DFT results

| formula | space group | case | functional | remark | result |
|---|---|---|---|---|---|
| ZnIn3Se3S | Pm-3m, No. 221 | - | DFT (PBEsol) | - | density of states within about 0.4 eV of the Fermi level 0.328 states/eV per atom; highest zone-centre vibration of the computed cell 184.2 cm⁻¹ |
| LaZn3Si2 | P6/mmm, No. 191 | - | WC | - | density of states within about 0.4 eV of the Fermi level 0.464 states/eV per atom |
| covellite cupric sulfide | P6_3/mmc, No. 194 | bromine atom occupying a sulfur lattice site (4-fold site), doped with 5.56% bromine | DFT (r2SCAN) | - | density of states within about 0.4 eV of the Fermi level 0.362 states/eV per atom |
| NbMoCN | P3m1, No. 156 | antimony atom occupying a molybdenum lattice site, doped with 11.1% antimony | DFT (PBE) | - | density of states within about 0.4 eV of the Fermi level 0.407 states/eV per atom |
| TaWN2 | P3m1, No. 156 | ε_biaxial = -1.2%, strain plane (0001) | revTPSS | - | density of states within about 0.4 eV of the Fermi level 0.375 states/eV per atom |
| Ti2CN | Pmm2, No. 25 | oxygen atom occupying a carbon lattice site, doped with 25% oxygen | DFT (LDA) | doubtful | density of states within about 0.4 eV of the Fermi level 0.681 states/eV per atom |
| BiSbMnFeO6 | R3, No. 146 | - | DFT (LDA) | doubtful | density of states within about 0.4 eV of the Fermi level 0.361 states/eV per atom; spin polarisation near the Fermi level -82.29 % |
| hafnium(IV) telluride | P-3m1, No. 164 | neutral hafnium vacancy defect, calculated in a cell of 27 atoms | PBE+D3(BJ) | - | density of states within about 0.4 eV of the Fermi level 0.394 states/eV per atom |
| Heusler TiFe2Sn | - | niobium atom occupying a titanium lattice site, doped with 12.5% niobium | DFT (PBE) | - | density of states within about 0.4 eV of the Fermi level 0.400 states/eV per atom |
| Ni2CdO4 | I4_1/a, No. 88 | gallium atom occupying a cadmium lattice site, 1 in every 4 substituted | DFT (r2SCAN) | - | density of states within about 0.4 eV of the Fermi level 0.298 states/eV per atom; spin polarisation near the Fermi level 99.86 %; net spin moment of the cell 9 μB; largest spin moment on one atom 1.046 μB |
| ordered Ge0.5SiSn0.5C | P3m1, No. 156 | - | rVV10 | - | density of states within about 0.4 eV of the Fermi level 0.118 states/eV per atom |
| NbMo3S8 | Pmm2, No. 25 | neutral sulfur vacancy defect (site 2 of 4), calculated in a cell of 24 atoms | PBE+D3(BJ) | - | density of states within about 0.4 eV of the Fermi level 0.333 states/eV per atom |
| PtNiGe2 | P21/c | - | DFT (r2SCAN) | - | density of states within about 0.4 eV of the Fermi level 0.273 states/eV per atom |
| Hf2ZrMoSe4Te4 | - | two-dimensional structure | DFT (PBEsol) | - | density of states within about 0.4 eV of the Fermi level 0.467 states/eV per atom; spin polarisation near the Fermi level 9.59 %; energy of mixing from HfZrSe2Te2 and HfMoSe2Te2 as such sheets 14.16 meV/atom |
| Ag3Pb3AuBi | Pmm2, No. 25 | - | DFT (PBEsol) | - | density of states within about 0.4 eV of the Fermi level 0.381 states/eV per atom |
| HfZrTi3MoN6 | Cm | - | DFT (PBE) | - | density of states within about 0.4 eV of the Fermi level 0.408 states/eV per atom |